With PBE, we obtain for monoclinic Ti2MoFe (P2/m, no. 10) a ΔE_f of -0.05 eV per atom.
As measured, BaTiO3 (perovskite) has a band gap of 3.2 eV (approximate, undoped). Calculations on rhombohedral BaTiO3 with HSEsol yield a theoretical VBM–CBM gap of 4.00 eV.